Simulation summary

DFT (PBEsol) gives tetragonal Bi2 Ca2 Cs1 K1 (P4mm) (remark: doubtful) a directional harmonic mean hole mass ⟨1/m_h*⟩⁻¹ of 2.777 mₑ.

HSE06 hybrid DFT gives monoclinic F8 Ni1 Sn2 Sr1 (P2/m) (remark: doubtful) a directional harmonic mean hole mass ⟨1/m_h*⟩⁻¹ of 1.225 mₑ.

WC gives tetragonal Cu2 Hg1 S4 Ti1 (I-42m) (uniaxial ε_[100] = +2.25%, ε_⊥ = 0) (remark: doubtful) a directional harmonic mean hole mass ⟨1/m_h*⟩⁻¹ of 0.643 mₑ.

SCC-DFTB+LJ (tight binding) predicts that C20H28S4 (P-1) has a directional harmonic mean hole mass ⟨1/m_h*⟩⁻¹ of 2.898 mₑ.

LMBJ gives LiAgBa2Te2F2 (P-4m2) a directional harmonic mean hole mass ⟨1/m_h*⟩⁻¹ of 0.690 mₑ.

r2SCAN+D3(BJ)-ATM predicts that C8H20Cl4Se2Sn (P21/c) (at 0.5 GPa) has a directional harmonic mean hole mass ⟨1/m_h*⟩⁻¹ of 2.826 mₑ.

WC predicts that rhombohedral B6 Ca1 O12 Sr2 (R-3) has a directional harmonic mean hole mass ⟨1/m_h*⟩⁻¹ of 2.715 mₑ.

r2SCAN+rVV10+SOC gives hexagonal In1 S2 Sc1 (P6₃/mmc) a directional harmonic mean hole mass ⟨1/m_h*⟩⁻¹ of 0.286 mₑ.

r2SCAN meta-GGA predicts that Lu2S3 (R-3m) has a directional harmonic mean hole mass ⟨1/m_h*⟩⁻¹ of 0.781 mₑ and a median optical transition energy of 6.166 eV.

MS2 gives CO2 (P42/mnm) (at 1.5 GPa) (remark: doubtful) a directional harmonic mean hole mass ⟨1/m_h*⟩⁻¹ of 2.530 mₑ.

r2SCAN meta-GGA predicts that rhombohedral Cd1 O6 Sc2 Si1 (R3) (lattice parameters set to CdIn₂SiO₆ values) (remark: doubtful) has a directional harmonic mean hole mass ⟨1/m_h*⟩⁻¹ of 3.642 mₑ.

HSE06+D3(BJ) gives C2H8N4O3 (P21/c) (remark: doubtful) a directional harmonic mean hole mass ⟨1/m_h*⟩⁻¹ of 6.902 mₑ.

DFT (PBEsol) gives triclinic Hg1 Te3 Zn2 (P1) (uniaxial strain ε = -1.2% along [001]) (remark: doubtful: the gap is so narrow that the bands may be inverted) a directional harmonic mean hole mass ⟨1/m_h*⟩⁻¹ of 0.296 mₑ.

DFT (PBEsol) predicts that Mg3MoN4 (Pmn21) (+1.5% biaxial strain in the (010) plane, other dimensions held) (remark: doubtful) has a directional harmonic mean hole mass ⟨1/m_h*⟩⁻¹ of 1.740 mₑ.

TASK predicts that triclinic C₁₄H₁₀As₄ (P-1) has a directional harmonic mean hole mass ⟨1/m_h*⟩⁻¹ of 0.743 mₑ.

r2SCAN meta-GGA gives orthorhombic Ge1 La2 O7 Ti1 (Cmc2₁) (shear strain of +1.5% between the [001] and [100] directions) (remark: doubtful) a directional harmonic mean hole mass ⟨1/m_h*⟩⁻¹ of 4.528 mₑ.

DFT (PBEsol) gives monoclinic K1 Li1 O4 Zn3 (Cm) (under biaxial strain of +0.5% in the (001) plane) a directional harmonic mean hole mass ⟨1/m_h*⟩⁻¹ of 1.014 mₑ, a strain energy of 0.201 meV atom⁻¹ and an average in-plane normal stress (+ tensile, − compressive) of 0.613 GPa.

r2SCAN+D4 predicts that C15H7Cl2N4O2 (P21/c) (remark: doubtful: the cell isn't fully relaxed) has a directional harmonic mean hole mass ⟨1/m_h*⟩⁻¹ of 1.254 mₑ.

r2SCAN+D3(BJ) predicts that Cl (Cmce) (+1.5% uniaxial strain along [100]) has a directional harmonic mean hole mass ⟨1/m_h*⟩⁻¹ of 3.417 mₑ.

r2SCAN+rVV10 gives rhombohedral Br1 H2 La1 (R-3m) a directional harmonic mean hole mass ⟨1/m_h*⟩⁻¹ of 0.563 mₑ.

r2SCAN+rVV10 predicts that SnO (I4/m) (+2.4% biaxial strain in the (100) plane) has a directional harmonic mean hole mass ⟨1/m_h*⟩⁻¹ of 1.157 mₑ, a strain energy of 3.128 meV atom⁻¹ and an average in-plane normal stress (+ tensile, − compressive) of 1.046 GPa.

HSE06 hybrid DFT predicts that hexagonal Ba1 O3 Pd1 (P6₃/mmc) (remark: doubtful) has a directional harmonic mean hole mass ⟨1/m_h*⟩⁻¹ of 2.084 mₑ.

MS-B86bl gives Sr2SiS4 (P21/m) (remark: doubtful) a directional harmonic mean hole mass ⟨1/m_h*⟩⁻¹ of 1.139 mₑ.

r2SCAN+rVV10 gives trigonal Cd3 Mg1 S1 Se3 (P3m1) (under biaxial strain of -3% in the (0001) plane) a directional harmonic mean hole mass ⟨1/m_h*⟩⁻¹ of 0.364 mₑ, a strain energy of 14.06 meV atom⁻¹ and an average in-plane normal stress (+ tensile, − compressive) of -2.712 GPa.

TASK predicts that tetragonal SrZrO3 (I4/mcm) (at 6 GPa) (remark: doubtful) has a directional harmonic mean hole mass ⟨1/m_h*⟩⁻¹ of 0.802 mₑ.

mBJ gives CuAu-type InGaP₂ (under biaxial strain of -1.2% in the (001) plane) a directional harmonic mean hole mass ⟨1/m_h*⟩⁻¹ of 0.280 mₑ.

r2SCAN meta-GGA predicts that alpha-cesium lead triiodide (Pm-3m) has a directional harmonic mean hole mass ⟨1/m_h*⟩⁻¹ of 0.155 mₑ.

PBEsol+D3(BJ) gives chalcopyrite silver aluminium sulfide (shear strain of +1.5% between the [110] and [001] directions) (remark: doubtful) a directional harmonic mean hole mass ⟨1/m_h*⟩⁻¹ of 1.198 mₑ.

vdW-DF predicts that trigonal As1 Bi1 Ca1 O6 (P312) has a directional harmonic mean hole mass ⟨1/m_h*⟩⁻¹ of 3.856 mₑ.

r2SCAN+D3(BJ)-ATM predicts that monoclinic C₁₀H₈As₃O₆V (C2) (remark: doubtful) has a directional harmonic mean hole mass ⟨1/m_h*⟩⁻¹ of 4.229 mₑ.

r2SCAN+rVV10 predicts that orthorhombic C1 F3 I1 (Cmce) (external pressure of 1 GPa) has a directional harmonic mean hole mass ⟨1/m_h*⟩⁻¹ of 1.452 mₑ.

TASK predicts that tetragonal Cd1 Li2 Se4 Si1 (I-42m) has a directional harmonic mean hole mass ⟨1/m_h*⟩⁻¹ of 1.480 mₑ.